We ran r2SCAN on HSE06 geometries on Sb incorporated on the N sublattice in wurtzite GaN (P6_3mc) (charge +1, spin 1/2, about C1 symmetry, nucleus: Sb with 4 Ga at 2.40 to 2.48 Å, part of the defect and with the most spin) (remark: the isotropic part lacks core polarization; in a test radical the isotropic part was over 25% off the all-electron value) and found that its isotropic ¹²¹Sb hyperfine coupling a is -181 MHz and its axial ¹²¹Sb hyperfine coupling b (A∥ = a + 2b) is 374 MHz.

When Sb incorporated on the Si sublattice in alpha-quartz SiO2 (charge 0, spin 1/2, about C1 symmetry, nucleus: Sb with 4 O at 1.90 to 1.99 Å, part of the defect and with the most spin) is calculated with PBEsol on HSE06 geometries (remark: the isotropic part lacks core polarization; in a test radical the isotropic part was over 25% off the all-electron value), the isotropic ¹²¹Sb hyperfine coupling a is 9352 MHz and the axial ¹²¹Sb hyperfine coupling b (A∥ = a + 2b) is 106 MHz.

We ran r2SCAN on HSE06 geometries on Sb incorporated on the Al sublattice in α-Al2O3 (R-3c) (charge -1, spin 1/2, about C3 symmetry, nucleus: Sb with 3 O at 2.08 Å, part of the defect and with the most spin) (remark: the isotropic part lacks core polarization; in a test radical the isotropic part was over 25% off the all-electron value) and found that its isotropic ¹²¹Sb hyperfine coupling a is -829 MHz and its axial ¹²¹Sb hyperfine coupling b (A∥ = a + 2b) is 674 MHz.

When Sb incorporated on the N sublattice in beta-Si3N4 (P6_3/m) (charge +1, spin 1/2, on the N site with 3 Si at a mean 1.74 Å, about Cs symmetry, nucleus: Sb with 3 Si at 2.41 to 2.61 Å and 2 N at 2.69 Å, part of the defect and with the most spin) is calculated with r2SCAN on HSE06 geometries (remark: this charge is never the stable one; the isotropic part lacks core polarization; in a test radical the isotropic part was over 25% off the all-electron value), the isotropic ¹²¹Sb hyperfine coupling a is -45.5 MHz and the axial ¹²¹Sb hyperfine coupling b (A∥ = a + 2b) is 352 MHz.

We ran DD-PBE0 on HSE06 geometries on Sb incorporated on the Hf sublattice in ordered Hf0.5Zr0.5O2 (Pc) (polar orthorhombic phase, Hf and Zr in alternate (001) planes, charge -2, spin 1/2, about C1 symmetry, nucleus: Sb with 5 O at 2.04 to 2.45 Å, part of the defect, 3.32 Å from the atom with the most spin) (remark: this charge is never the stable one; a lower, rearranged state exists; the isotropic part lacks core polarization) and found that its isotropic ¹²¹Sb hyperfine coupling a is 313 MHz and its axial ¹²¹Sb hyperfine coupling b (A∥ = a + 2b) is 37.4 MHz.

We ran DD-PBE0 on HSE06 geometries on a complex of a substitutional Sb dopant and a substitutional C dopant in diamond cubic Si (Fd-3m) (charge 0, spin 1/2, about C3v symmetry, nucleus: Sb with 3 Si at 2.57 to 2.58 Å and 1 C at 2.58 Å, part of the defect, 2.58 Å from the atom with the most spin) (remark: the isotropic part lacks core polarization) and found that its isotropic ¹²¹Sb hyperfine coupling a is 2657 MHz and its axial ¹²¹Sb hyperfine coupling b (A∥ = a + 2b) is 44.0 MHz.

When Sb incorporated on the Si sublattice in Si2N2O (Cmc2_1) (charge 0, spin 1/2, about C1 symmetry, nucleus: Sb with 1 O at 1.98 Å and 3 N at 1.99 to 2.02 Å, part of the defect and with the most spin) is calculated with r2SCAN on HSE06 geometries (remark: the isotropic part lacks core polarization; in a test radical the isotropic part was over 25% off the all-electron value), the isotropic ¹²¹Sb hyperfine coupling a is 8964 MHz and the axial ¹²¹Sb hyperfine coupling b (A∥ = a + 2b) is 145 MHz.